First-principles data

Compound & Case & Theory & Remark & Result \\
\hline
rhombohedrally stacked H-MoTe$_2$ bilayer (AbA/BcB from bottom to top) & at 2 GPa vertical pressure, sites listed from the bottom up, capitals for anions & rev-vdW-DF2 & not checked against measurements & electrostatic potential jump from the vacuum below to the vacuum above -84.9 mV; ω$_{shear}$ (rigid layers) 21.7 cm⁻¹; rigid-layer compressional mode frequency 34.0 cm⁻¹; VB1–VB2 splitting at K 103 meV; avg. ESP at upper-layer atoms minus avg. ESP at lower-layer atoms -79.6 mV \\
bilayer PtSe$_2$ stacked AbC AcB with one layer rotated in plane by 180° & anion sites in capitals, lowest plane first, at a biaxial strain of +2% & optB86b-vdW & not checked against measurements & electrostatic potential jump from the vacuum below to the vacuum above 83.8 mV; ω$_{shear}$ (rigid layers) 18.5 cm⁻¹; rigid-layer compressional mode frequency 29.2 cm⁻¹; avg. ESP at upper-layer atoms minus avg. ESP at lower-layer atoms 70.5 mV \\
parallel bilayer of PtS2 on H-MoTe2 in AbA BcA stacking & atomic planes listed from the bottom, A/B/C for anions, layers strained to share one in-plane unit cell & optB86b-vdW & not checked against measurements & electrostatic potential jump from the vacuum below to the vacuum above -470.0 mV; ω$_{shear}$ (rigid layers) 21.4 cm⁻¹; rigid-layer compressional mode frequency 27.9 cm⁻¹ \\
antiparallel bilayer of PtS2 on GaS midway between AbbA BaC and AbbA CbA stacking & atomic planes listed from the bottom, A/B/C for anions, layers strained to share one in-plane unit cell & rev-vdW-DF2 & not checked against measurements & electrostatic potential jump from the vacuum below to the vacuum above -146.0 mV \\
WSSe on WSe$_2$ (bilayer, AbA CbC, S-W-Se bottom to top) & atomic planes listed from the bottom, A/B/C for anions, layers strained to share one in-plane unit cell & optB86b-vdW & not checked against measurements & electrostatic potential jump from the vacuum below to the vacuum above 628.8 mV; ω$_{shear}$ (rigid layers) 11.5 cm⁻¹; rigid-layer compressional mode frequency 24.2 cm⁻¹ \\
an antiparallel bilayer of ZrS2 on GaSe in AbbA CbA stacking & sites lettered from the bottom, anions in capitals, strained to a common lattice & optB86b-vdW & not checked against measurements & electrostatic potential jump from the vacuum below to the vacuum above -76.3 mV; ω$_{shear}$ (rigid layers) 17.6 cm⁻¹; rigid-layer compressional mode frequency 32.9 cm⁻¹ \\
bilayer of WSSe (Se-W-S from the bottom) on MoSSe (Se-Mo-S from the bottom) in AbA BcB stacking & atomic planes listed from the bottom, A/B/C for anions, layers strained to share one in-plane unit cell & optB86b-vdW & not checked against measurements & electrostatic potential jump from the vacuum below to the vacuum above -1396.7 mV; ω$_{shear}$ (rigid layers) 16.3 cm⁻¹; rigid-layer compressional mode frequency 29.7 cm⁻¹ \\
AbA BcB-stacked MoS$_2$ bilayer at 0° twist & anion sites in capitals, lowest plane first, at a biaxial strain of +4% & HSE06-D3(BJ) on r2SCAN+rVV10 geometries & not checked against measurements & electrostatic potential jump from the vacuum below to the vacuum above -60.9 mV \\
parallel bilayer of PtSe2 on ZrS2 midway between AbC AbC and AbC BcA stacking & atomic planes listed from the bottom, A/B/C for anions, layers strained to share one in-plane unit cell & rev-vdW-DF2 & not checked against measurements & electrostatic potential jump from the vacuum below to the vacuum above 91.2 mV \\
5-layer stack of WS2 in AbA BcB CaC BcB CbC stacking & site order: bottom to top, uppercase = anion & HSE06-D3(BJ) on r2SCAN+rVV10 geometries & not checked against measurements & electrostatic potential jump from the vacuum below to the vacuum above -48.5 mV; out-of-plane dipole moment per unit area P_2D (positive upward) -0.429 pC/m \\
bilayer of WSSe (S-W-Se from the bottom) on MoSe2 in AbA AbA stacking & atomic planes listed from the bottom, A/B/C for anions, layers strained to share one in-plane unit cell & HSE06-D3(BJ) on r2SCAN+rVV10 geometries & not checked against measurements & electrostatic potential jump from the vacuum below to the vacuum above 724.0 mV \\
4-layer MoSe$_2$ with AbA CaC BcB CbC stacking & site order: bottom to top, uppercase = anion & HSE06-D3(BJ) on r2SCAN+rVV10 geometries & not checked against measurements & electrostatic potential jump from the vacuum below to the vacuum above 95.4 mV; out-of-plane dipole moment per unit area P_2D (positive upward) 0.845 pC/m \\
bilayer of PtSSe (S-Pt-Se from the bottom) on H-MoTe2 in AbA CaB stacking & atomic planes listed from the bottom, A/B/C for anions, layers strained to share one in-plane unit cell & rev-vdW-DF2 & not checked against measurements & electrostatic potential jump from the vacuum below to the vacuum above 352.2 mV; ω$_{shear}$ (rigid layers) 16.4 cm⁻¹; rigid-layer compressional mode frequency 27.0 cm⁻¹ \\
antiparallel bilayer of PtSe2 on SnS2 midway between AbC AcB and AbC BaC stacking & atomic planes listed from the bottom, A/B/C for anions, layers strained to share one in-plane unit cell & rev-vdW-DF2 & not checked against measurements & electrostatic potential jump from the vacuum below to the vacuum above 16.0 mV \\
an antiparallel bilayer of SnS2 in AbC AcB stacking & at +4% biaxial strain, sites lettered from the bottom, anions in capitals & optB86b-vdW & not checked against measurements & electrostatic potential jump from the vacuum below to the vacuum above 34.0 mV; ω$_{shear}$ (rigid layers) 23.0 cm⁻¹; rigid-layer compressional mode frequency 33.5 cm⁻¹; avg. ESP at upper-layer atoms minus avg. ESP at lower-layer atoms 33.4 mV \\
antiparallel bilayer of H-WTe2 on H-MoTe2 in AbA AcA stacking & atomic planes listed from the bottom, A/B/C for anions, layers strained to share one in-plane unit cell & rev-vdW-DF2 & not checked against measurements & electrostatic potential jump from the vacuum below to the vacuum above 21.1 mV \\
bilayer HfSe$_2$ stacked AbC AcB with one layer rotated in plane by 180° & site order: bottom to top, uppercase = anion & optB86b-vdW & not checked against measurements & electrostatic potential jump from the vacuum below to the vacuum above 79.3 mV; ω$_{shear}$ (rigid layers) 11.8 cm⁻¹; rigid-layer compressional mode frequency 27.0 cm⁻¹; avg. ESP at upper-layer atoms minus avg. ESP at lower-layer atoms 67.6 mV \\
parallel bilayer of HfSe2 on ZrSe2 in AbC CaB stacking & atomic planes listed from the bottom, A/B/C for anions, layers strained to share one in-plane unit cell & optB86b-vdW & not checked against measurements & electrostatic potential jump from the vacuum below to the vacuum above 50.0 mV \\
parallel bilayer of CdI2-type ZnCl2 on H-MoTe2 in AbA CaB stacking & atomic planes listed from the bottom, A/B/C for anions, layers strained to share one in-plane unit cell & HSE06-D3(BJ) on r2SCAN+rVV10 geometries & not checked against measurements & electrostatic potential jump from the vacuum below to the vacuum above 133.5 mV \\
bilayer of α-In2Se3-type In2S3 (fourfold side down) in AbBcA CaAbC stacking & site order: bottom to top, uppercase = anion & optB86b-vdW & not checked against measurements; rough, as the gap is nearly or fully closed; a layer's own planes slip at some shifts, so it may keep its form only by symmetry & electrostatic potential jump from the vacuum below to the vacuum above -2596.4 mV; ω$_{shear}$ (rigid layers) 14.0 cm⁻¹; rigid-layer compressional mode frequency 26.1 cm⁻¹ \\
a 5-layer stack of BN in Ab Ba Ab Ba Ab stacking & sites lettered from the bottom, anions in capitals & HSE06-D3(BJ) on r2SCAN+rVV10 geometries & not checked against measurements & electrostatic potential jump from the vacuum below to the vacuum above 0.0 mV; out-of-plane dipole moment per unit area P_2D (positive upward) 0.000 pC/m \\
a bilayer of H-WSTe (S-W-Te from the bottom) on MoSe2 in AbA AbA stacking & sites lettered from the bottom, anions in capitals, strained to a common lattice & optB86b-vdW & not checked against measurements & electrostatic potential jump from the vacuum below to the vacuum above 1372.6 mV \\
antiparallel bilayer of boron phosphide on WS2 in AbA Ac stacking & atomic planes listed from the bottom, A/B/C for anions, layers strained to share one in-plane unit cell & HSE06-D3(BJ) on r2SCAN+rVV10 geometries & not checked against measurements & electrostatic potential jump from the vacuum below to the vacuum above 55.2 mV \\
AbbA BccB stacking configuration of a parallel InSe bilayer & site order: bottom to top, uppercase = anion & optB86b-vdW & not checked against measurements & electrostatic potential jump from the vacuum below to the vacuum above -9.7 mV; ω$_{shear}$ (rigid layers) 13.0 cm⁻¹; rigid-layer compressional mode frequency 23.1 cm⁻¹; avg. ESP at upper-layer atoms minus avg. ESP at lower-layer atoms -9.9 mV \\
an antiparallel bilayer of PtS2 in AbC AcB stacking & under a vertical pressure of 8 GPa, sites lettered from the bottom, anions in capitals & HSE06-D3(BJ) on r2SCAN+rVV10 geometries & not checked against measurements & electrostatic potential jump from the vacuum below to the vacuum above 202.3 mV \\
bilayer ZrSe$_2$ stacked AbC AcB with one layer rotated in plane by 180° & site order: bottom to top, uppercase = anion & optB86b-vdW & not checked against measurements & electrostatic potential jump from the vacuum below to the vacuum above 88.5 mV; ω$_{shear}$ (rigid layers) 13.5 cm⁻¹; rigid-layer compressional mode frequency 32.0 cm⁻¹; avg. ESP at upper-layer atoms minus avg. ESP at lower-layer atoms 75.6 mV \\
a bilayer of GaSe-type In2SSe (S-In-In-Se from the bottom) on InSe in AbbA AbbA stacking & sites lettered from the bottom, anions in capitals, strained to a common lattice & optB86b-vdW & not checked against measurements & electrostatic potential jump from the vacuum below to the vacuum above 240.7 mV \\
bilayer of α-In2Se3-type Ga2S3 (fourfold side down) in AbBcA CbBaC stacking & site order: bottom to top, uppercase = anion & HSE06-D3(BJ) on r2SCAN+rVV10 geometries & not checked against measurements & electrostatic potential jump from the vacuum below to the vacuum above -3316.8 mV \\
a bilayer of MoSSe (S-Mo-Se from the bottom) on MoSe2 midway between AbA BaB and AbA CbC stacking & sites lettered from the bottom, anions in capitals, strained to a common lattice & rev-vdW-DF2 & not checked against measurements & electrostatic potential jump from the vacuum below to the vacuum above 627.1 mV \\
antiparallel bilayer of SnS2 on HfS2 midway between AbC AcB and AbC BaC stacking & atomic planes listed from the bottom, A/B/C for anions, layers strained to share one in-plane unit cell & optB86b-vdW & not checked against measurements & electrostatic potential jump from the vacuum below to the vacuum above -3.6 mV \\
H-type WSe$_2$/MoSe$_2$ heterobilayer with AbA/BaB stacking (bottom/top) & atomic planes listed from the bottom, A/B/C for anions, layers strained to share one in-plane unit cell & rev-vdW-DF2 in Quantum ESPRESSO on VASP's geometries & not checked against measurements & electrostatic potential jump from the vacuum below to the vacuum above -39.6 mV \\
parallel bilayer of GaSe-type AlTe on InSe midway between AbbA BccB and AbbA CaaC stacking & atomic planes listed from the bottom, A/B/C for anions, layers strained to share one in-plane unit cell & HSE06-D3(BJ) on r2SCAN+rVV10 geometries & not checked against measurements & electrostatic potential jump from the vacuum below to the vacuum above 79.1 mV \\